{"compound": "rhombohedral Sn15SiS32", "space_group": "R-3m", "method": "r2SCANh", "formation energy from the elements [eV/atom]": -0.49}
{"compound": "orthorhombic Cs3Hg4", "space_group": "Immm", "system": "(1 1 4) face", "method": "r2SCAN+rVV10", "remark": "perhaps lowered by a distortion", "γ_surf [J m⁻²]": 0.21}
{"compound": "orthorhombic Ba2Ga6O11", "space_group": "Pnnm", "method": "r²SCAN", "volumetric mass density [g/cm³]": 5.59, "ΔE vs. competing phases [meV/atom]": -1, "cohesive energy Ec [eV/atom]": 5.12}
{"compound": "cubic Zr7TaN8", "space_group": "Fm-3m", "method": "r²SCAN", "shear modulus G [GPa]": 160, "elastic modulus [GPa]": 402}
{"compound": "tetragonal Hf3Sn", "space_group": "I4/mmm", "system": "(1 1 2) face", "method": "r2SCAN+rVV10", "γ_surf [J m⁻²]": 1.80}
{"compound": "trigonal Cd5Te4S", "space_group": "P3m1", "method": "r2SCAN+rVV10", "formation energy E_f of the most favorable swap defect between two different elements [eV]": 3.18}
{"compound": "monoclinic HfZrS6", "space_group": "Pm", "method": "r2SCAN+D4", "formation energy from the elements [eV/atom]": -1.42}
{"compound": "orthorhombic Th3Rh7Be2", "space_group": "Cmmm", "method": "r²SCAN", "volumetric mass density [g/cm³]": 11.78, "ΔE vs. competing phases [meV/atom]": 11, "cohesive energy Ec [eV/atom]": 6.14, "DOS(EF) [per eV per atom]": 0.42}
{"compound": "rhombohedral Hf4AuC2N", "space_group": "R-3m", "method": "GGA-PBEsol", "calculated VBM–CBM gap [eV]": 0.00}
{"compound": "L12 AgAu3", "space_group": "Pm-3m", "system": "(1 1 0) face", "method": "r²SCAN", "γ_surf [J m⁻²]": 1.04}
{"compound": "fergusonite LuTaO4", "space_group": "C2/c", "system": "(0 1 0) face", "method": "r²SCAN", "γ_surf [J m⁻²]": 0.79}
{"compound": "rhombohedral Sc3Fe7B2", "space_group": "R-3m", "system": "(0001) face", "method": "RPBE", "remark": "on (0001), with the saddle 0.71 eV below the gas", "RPBE energy barrier for dissociative chemisorption of N2(g) [eV]": 0.00}
{"compound": "monoclinic AuO", "space_group": "C2/m", "method": "r²SCAN", "volumetric mass density [g/cm³]": 11.08, "ΔE vs. competing phases [meV/atom]": 37, "cohesive energy Ec [eV/atom]": 3.17}
{"compound": "monoclinic NaCuTe2", "space_group": "P21/c", "method": "r2SCAN+rVV10", "volumetric mass density [g/cm³]": 5.41, "ΔE vs. competing phases [meV/atom]": 34, "cohesive energy Ec [eV/atom]": 3.01}
{"compound": "orthorhombic CsGd2CuS4", "space_group": "Cmcm", "method": "r²SCAN", "shear modulus G [GPa]": 32, "elastic modulus [GPa]": 81}
{"compound": "monoclinic V5Se4", "space_group": "C2/m", "method": "r²SCAN", "atomic volume [Å^3/atom]": 18.4}